Q: What does DFT-r2SCAN give for C1 Si1 (Cmc2<sub>1</sub>, No. 36)?
A: The heat of formation is -0.3 eV atom⁻¹.
Measurements on C1 Si1 (phase not stated) find a formation enthalpy of -62.76 kJ/mol, or -0.32523 eV/atom (298 K).

Task: estimate the r2SCAN+U result for Co1 F6 Zr1 (P-1, No. 2).
Answer: heat of formation -3.4 eV atom⁻¹